Calculations on In₂Cd₂AuIr [P4/mmm, No. 123] with DFT-HSE06 yield a volume of 22.6 Å^3/atom.
Calculations on In3AlAs4 [R-3m] with DFT-HSE06 (remark: doubtful) yield a DOS within ~0.2 eV of EF of 0.391 states/eV per atom.
Calculations on strontium iron niobate [Fm3̄m, No. 225] with PET-OMat-S (machine-learned potential) yield a volume of 12.6 Å^3/atom.
Calculations on NiCs₂BrCl₅ [I4mm, No. 107] (+2.4% biaxial strain in the (001) plane) with sX-LDA yield a me* of 1.09 mₑ.
With MS2, we obtain for RuNbK₂O₆ [Fm3̄m, No. 225] (remark: doubtful: it includes the strain energy of another functional's geometry) an E_f of -1.92 eV per atom.
Calculations on AlAg₂ [Pmmn, No. 59] (-1.5% biaxial strain in the (001) plane) with HSEsol yield a theoretical band gap of 0.00 eV.
With PET-OMat-S (machine-learned potential), we obtain for PbSrGeSe₄ [Ama2, No. 40] (+1.2% shear strain between [100] and [010]) a strain energy of -0.341 meV/atom and a shear stress of -0.046 GPa.
Calculations on RhCuF6 [C2/m] (C2/m order with 100% unlike pairs) with DFT-HSE06 yield a net spin moment of 0.25 μ_B/atom.
With DFT-HSE06, we obtain for manganese silicon nitride [P6₃/mmc, No. 194] (remark: not the ground state) a VRH shear modulus G of 163.9 GPa, an isotropic Young's modulus in the Voigt–Reuss–Hill (VRH) scheme of 396.1 GPa, a c11 of 350.7 GPa, a c12 of 86.46 GPa, a c13 of 131.6 GPa and a c33 of 796.4 GPa.
Calculations on Ga₂MoW₂ [P4/mbm, No. 127] with DFT-r2SCAN yield a DOS within ~0.2 eV of EF of 0.613 states/eV per atom.
Calculations on Al₄GaPAs₄ [R3m, No. 160] (on the lattice of InAl4PAs4) with SCAN yield a me* of 0.11 mₑ.
Calculations on Mo₂Au₂O₇ [P1̄, No. 2] (on the lattice of Ag2Mo2O7) with DFT-HSE06 (remark: doubtful: a control may not isolate what it is meant to, or may not be quite as described) yield a theoretical band gap of 2.29 eV.
With DFT-PBEsol, we obtain for Co₃Fe₂ [P3m1, No. 156] (-2% uniaxial strain along [0001]) (remark: doubtful) a DOS within ~0.2 eV of EF of 1.298 states/eV per atom and a spin polarization near the Fermi level of -36.17 %.
With DFT-HSE06, we obtain for AgF2H [R-3m] a theoretical minimum direct band gap of 3.553 eV.
With DFT-r2SCAN, we obtain for cadmium aluminum oxide [P2₁/m, No. 11] (+2% biaxial strain in the (001) plane) a unit cell dimension a of 5.675 Å, a b lattice parameter of 3.788 Å, a c of 6.903 Å, a density of 5.192 g/cm^3, a mean nearest-neighbour (NN) spacing of 1.932 Å and a distance from cadmium to the closest atom in its first coordination shell of 2.181 Å.
With Stillinger-Weber (force field), we obtain for Zn₃Hg₂Se₂STe₂ [P1, No. 1] (P1 order with 59% unlike pairs) a VRH shear modulus G of 24.96 GPa, an isotropic Young's modulus in the Voigt–Reuss–Hill (VRH) scheme of 66.39 GPa, a highest Γ-point phonon frequency of the simulation cell of 406.7 cm⁻¹, an E − E(Cm order, 46% unlike pairs) of 0.778 meV/atom, a Poisson's ratio from the Hill-averaged bulk and shear moduli of 0.330 and a longitudinal sound speed in the polycrystalline material of 3.870 km/s.